Computed values

Task: estimate the r2SCAN meta-GGA result for Mg4AuSn3 (P4/mmm).
Answer: stiffness coefficient c11 76.7 GPa, stiffness coefficient c12 46.0 GPa, stiffness coefficient c13 46.0 GPa, stiffness coefficient c33 73.7 GPa, stiffness coefficient c44 9.9 GPa and stiffness coefficient c66 12.3 GPa

Task: estimate the r2SCAN meta-GGA result for Sc3Mg2Ga4 (C2/m).
Answer: stiffness coefficient c44 55.5 GPa, stiffness coefficient c55 43.2 GPa, stiffness coefficient c66 67.3 GPa, stiffness coefficient c15 -0.3 GPa, stiffness coefficient c25 5.9 GPa and stiffness coefficient c35 -20.1 GPa

Task: estimate the r²SCAN+rVV10 result for NiMnFeS3 (P21/m).
Answer: stiffness coefficient c46 16.3 GPa

Q: What does r2SCAN meta-GGA give for Ba4CaZr5O15 (P4/mmm)?
A: The stiffness coefficient c11 is 320 GPa, the stiffness coefficient c12 is 87.4 GPa, the stiffness coefficient c13 is 83.0 GPa, the stiffness coefficient c33 is 324 GPa, the stiffness coefficient c44 is 73.2 GPa and the stiffness coefficient c66 is 87.3 GPa.

Task: estimate the r2SCAN meta-GGA result for Ni3In (P63/mmc).
Answer: stiffness coefficient c11 245 GPa, stiffness coefficient c12 134 GPa, stiffness coefficient c13 109 GPa, stiffness coefficient c33 312 GPa and stiffness coefficient c44 61.7 GPa

Task: estimate the r2SCAN meta-GGA result for La2Ag3Al (Cm).
Answer: stiffness coefficient c44 21.5 GPa, stiffness coefficient c55 17.6 GPa, stiffness coefficient c66 18.9 GPa, stiffness coefficient c15 3.5 GPa, stiffness coefficient c25 8.9 GPa and stiffness coefficient c35 2.6 GPa

Task: estimate the r²SCAN+rVV10 result for NiPtS4 (P2/m).
Answer: stiffness coefficient c11 183 GPa, stiffness coefficient c12 56.9 GPa, stiffness coefficient c13 14.3 GPa, stiffness coefficient c22 174 GPa, stiffness coefficient c23 16.8 GPa and stiffness coefficient c33 36.0 GPa

Q: What does r2SCAN meta-GGA give for CaY2ZrO6 (R3)?
A: The stiffness coefficient c15 is 6.7 GPa.